With DFT-r2SCAN, we obtain for YZr2N3 (space group P4/mmm, tetragonal) a shear elastic modulus of 150 GPa and a Young's modulus E of 367 GPa.
With r2SCAN+rVV10, we obtain for ZrSnSi2Se6 (space group P-31c, trigonal) a shear elastic modulus of 15 GPa and a Young's modulus E of 38 GPa.
Calculations on Ni2GaAl (space group Fm-3m, cubic) with DFT-r2SCAN yield a shear elastic modulus of 67 GPa and a Young's modulus E of 178 GPa.
Calculations on scandium aluminate (space group R3m, rhombohedral) with DFT-r2SCAN yield a shear elastic modulus of 105 GPa and a Young's modulus E of 270 GPa. Measurements on ScAlO3 (perovskite, Pnma) find a shear modulus of 140 GPa (isotropic aggregate value).
With DFT-r2SCAN, we obtain for CaPrSe2 (space group P4/mmm, tetragonal) a shear elastic modulus of 39 GPa and a Young's modulus E of 97 GPa.
With r2SCAN+rVV10, we obtain for 2H-LiTaSe2 a shear elastic modulus of 56 GPa and a Young's modulus E of 135 GPa.
With DFT-r2SCAN, we obtain for Sc5HfN5 (space group C2/m, monoclinic) a shear elastic modulus of 146 GPa and a Young's modulus E of 350 GPa.
Calculations on MgGe4Te5 (space group R-3m, rhombohedral) with r2SCAN+rVV10 yield a shear elastic modulus of 37 GPa and a Young's modulus E of 91 GPa.
With r2SCAN+rVV10, we obtain for Ba2SbBr (space group Fd-3m, cubic) a shear elastic modulus of 14 GPa and a Young's modulus E of 34 GPa.
With DFT-r2SCAN, we obtain for LiNbO3 (space group Pca21) a shear elastic modulus of 65 GPa and a Young's modulus E of 164 GPa. When LiNbO3 (R3c) is measured, the shear modulus is 68 GPa and the Young's modulus is 170 GPa.
With DFT-r2SCAN, we obtain for aluminium arsenate (space group P2/c, monoclinic) a shear elastic modulus of 157 GPa and a Young's modulus E of 389 GPa.
With DFT-r2SCAN, we obtain for CoNiBe6 (space group P4/mmm) a shear elastic modulus of 96 GPa and a Young's modulus E of 239 GPa.